Computed values

PBEsol gives Sn$_2$Si$_4$C$_3$Ge$_3$ in Cm an E$_{form}$ of 0.4 eV/atom.

PBE gives Al$_3$GaB$_2$N$_6$ in Cm an E$_{form}$ of -0.9 eV/atom.

rev-vdW-DF2 predicts that MoWO$_6$ in Amm2 has an E$_{form}$ of -2.1 eV/atom.

PBEsol gives NaLaO2 in R-3m an E$_{form}$ of -2.7 eV/atom.

SevenNet-0 (machine-learned potential) predicts that AlSc$_3$YN$_5$ in Cm has an E$_{form}$ of -1.7 eV/atom.

PBE+D3(BJ) gives Al$_3$B$_3$N$_3$Sb$_2$P in P$\bar{6}$2m an E$_{form}$ of 0.0 eV/atom.

WC predicts that MgBaSi in P4/nmm (remark: doubtful: it includes the strain energy of another functional's geometry) has an E$_{form}$ of -0.4 eV/atom.

PW91 predicts that AuRb$_3$Ge$_4$ in Pmmn (remark: doubtful: it includes the strain energy of another functional's geometry) has an E$_{form}$ of -0.3 eV/atom.